Simulation summary

1. 12.5% Ge-substituted polar orthorhombic ZrO2 (Pca21) with layer-by-layer dopant filling of adjacent cation planes normal to a, unstressed, Zr28Ge4O64 simulation cell, polarization switching of 32 f.u. along the lowest unconstrained path identified: r2SCAN+rVV10 (remark: not checked against measurements) barrier height for polarization switching 14.6 meV per formula unit
2. molybdenum in Im-3m, cubic, S–vacancy complex, vacancy creation plus S insertion beside 13 Mo, H2S dissociating to supply S and give off H2: PBEsol on rescaled r2SCAN geometries (remark: not checked against measurements) dissolution energy neglecting zero-point vibrations 1.00 eV, impurity solution energy after r2SCAN zero-point correction 0.89 eV
3. V2GaC in P63/mmc, averaged over orientations, single crystal with fully diffuse surfaces: RPBE + a Boltzmann size-effect model (remark: not checked against measurements; its bulk resistivity comes from a calculation that missed its lab check) resistivity at 295 K for a film thickness of 5 nm 36.8 micro-ohm cm, resistivity at 295 K for a film thickness of 10 nm 30.1 micro-ohm cm, resistivity at 295 K for a film thickness of 20 nm 26.7 micro-ohm cm, resistivity at 295 K for a film thickness of 50 nm 24.9 micro-ohm cm
4. bare Mo(110) vs. amorphous Si3N4, NH2 and NH densities 4.3 and 4.3 nm⁻², initial uptake of dicarbonyl(methylcyclopentadienyl)(nitrosyl)molybdenum after the inhibitor (dimethylamino)trimethylsilane (100 Pa; a full layer wherever it stays), precursor partial pressure 10 Pa: transition-state theory on optB88-vdW//r2SCAN+rVV10 (no better than guessing on published processes) (remark: r2SCAN+rVV10 missed its lab check on sticking probabilities; first steps on ideal surfaces, not a film's selectivity; one patch of a glass that a learned potential made; the slab has a lower form; this approach missed its lab check on selectivity; uptake on Mo(110) is rough) log10 of the uptake rate ratio of Mo(110) to Si3N4 at 150 °C 5.7, log10 of the uptake rate ratio of Mo(110) to Si3N4 at 250 °C 4.5, log10 of the uptake rate ratio of Mo(110) to Si3N4 at 350 °C 3.8
5. Si-terminated PtSi(011) slab (axes b < a < c) carrying adsorbed CCN: RPBE//rev-vdW-DF2 (remark: the same calculation in rev-vdW-DF2 missed its lab check) formation energy E_f with respect to gaseous CH4, NH3 and H2 5.25 eV
6. clean (100) surface of TiN, reaction [C2H6N]* + Ru(dmbd)(CO)3 → [C2H6N]Ru(dmbd)(CO)2* + CO (Ru(dmbd)(CO)3 = tricarbonyl(2,3-dimethylbutadiene)ruthenium) at a full inhibitor layer of bis(dimethylamino)dimethylsilane (bound by SiMe2(NMe2)2 → SiC4H12N* + C2H6N*; 1.1 per nm²), surface cell area 1.78 nm², p = 10 Pa: transition-state theory on optB88-vdW//r2SCAN+rVV10 (remark: not checked against measurements; from a constrained structure, not a true saddle; its electronic state is in doubt; with estimated vibrations) Arrhenius activation energy of the reaction from the adsorbed state at 250 °C 1.96 eV, log10 of the rate constant from the adsorbed state in s⁻¹ at 250 °C -5.8, log10(k_rev/s⁻¹) at 250 °C 7.5, lg of the reactive collision probability at the surface at 250 °C -17.3
7. an O vacancy near the interface of amorphous Al2O3 on bixbyite In2O3(001), 7.3 Å into the bixbyite In2O3 from interface 1, total charge +1, reaction: H in the O vacancy → the vacancy + H on a nearby anion: r2SCAN + harmonic transition-state theory (remark: one path at one site in one model; only H's modes are counted; no tunnelling; not checked against measurements) KIE (k_H/k_D) of the forward reaction at 125 °C 1.6, KIE (k_H/k_D) of the forward reaction at 400 °C 1.5, kinetic isotope effect on the reverse rate constant, k_H/k_D, at 125 °C 5.2, kinetic isotope effect on the reverse rate constant, k_H/k_D, at 400 °C 2.7
8. α-cristobalite SiO2(101) with 4.9 single silanols per nm², S atom (in a molecule with no bond to the surface; bonded to 3 O and C) of intact adsorbed MeSO3H, coverage 0.61 per nm²: HSE06 ΔSCF on r2SCAN+rVV10 geometries (remark: its lab check passed, but had no case like this) S 2p3/2 XPS peak position on a binding-energy scale zeroed at the adsorbate-free surface's vacuum level and calibrated with one measured line 174.55 eV
9. amorphous multicomponent oxide with In, Ga and Zn cations in a mole ratio of 4:1:1, O atom (bonded to 4 In; to 3 In without the defect; 2.64 Å from the defect) at interstitial H (charge -1; as H on metal; nearest metals In at 1.9 Å, Zn at 2.0 Å, In at 2.0 Å, Ga at 3.2 Å and In at 3.5 Å): HSE06 on r2SCAN geometries (remark: such values missed their lab check; a learned potential made the glass; usually not the lowest form at this charge) C_Q(¹⁷O) 1.40 MHz
10. palladium silicide in P-62m, hexagonal, H_i center, H at its most stable position, relative to H2 gas: PBEsol on rescaled r2SCAN geometries (remark: not checked against measurements) dissolution energy neglecting zero-point vibrations 0.50 eV, impurity solution energy after r2SCAN zero-point correction 0.52 eV
11. Al(CH2CHCH2)(CH3)2/IrAl(110) with mixed Al/Ir termination: RPBE//rev-vdW-DF2 (remark: the same calculation in rev-vdW-DF2 missed its lab check; some starts fell apart, so it may be short-lived) adsorbate binding energy (negative = attractive) -1.31 eV, formation energy relative to Al(s), CH4(g) and H2(g) 3.73 eV
12. bixbyite indium oxide in Ia-3, cubic, Co_i center, using elemental reference phases for the atomic chemical potentials: r2SCAN with HSE06 band edges (remark: a lower state may be missing; not checked against measurements) midgap formation energy 0.12 eV, most stable charge state with the Fermi level at midgap 2 e
13. H interstitial defect in amorphous InGaZnO4, total charge -1, r(H–Zn) = 1.62 Å, r(H–Ga) = 1.83 Å, r(H···O) = 2.48 Å to the nearest O: r2SCAN (remark: a learned potential made the glass; this method's wavenumbers just missed their lab check) highest harmonic wavenumber of H 1598 cm^-1, Bader atomic charge of H -0.46 e
14. freestanding Hf0.5Zr0.5O2 membrane with (001) faces and 6 cation layers, derived from the polar oIII polymorph (Pca2_1), polar axis c, Hf and Zr in alternate planes, 1×2 cell, with 2 × (OH⁻ added on the positive face and H⁺ added on the negative face), doped with 2 N for O and 1 O vacancy per 53 Å² cell, dopants in the middle layers: r2SCAN+rVV10 (remark: not checked against measurements; includes the doped film's leaving its phase) energy to dissolve nitrogen, consuming NH3 and producing H2O 2.769 eV per N
15. freestanding ZrO2 membrane with (111) faces and 3 cation layers, derived from the polar oIII polymorph (Pca2_1), polarization along c, fluorine substituted for oxygen 2:1 on both surfaces, 4 O replaced per surface per 46 Å² cell: r2SCAN+rVV10 (remark: not checked against measurements; it may have no barrier to the lower form; only metastable) ⟨M–O⟩ bond length of 3-coordinated O at the negative polar (P⁻) termination 2.04 angstrom, mean QTAIM charge of O coordinated by 3 cations at the negative-polarization surface -1.25 e, ⟨M–O⟩ bond length of 4-coordinated O at the negative polar (P⁻) termination 2.23 angstrom, mean QTAIM charge of O coordinated by 4 cations at the negative-polarization surface -1.35 e
16. gas-phase dissociative ionization e⁻ + SiMe(OMe) → Si(OMe) + CH3⁺ + 2 e⁻: r2SCAN-D4//ωB97X-D3(BJ) (remark: not checked against measurements) 0 K thermochemical threshold energy 13.07 eV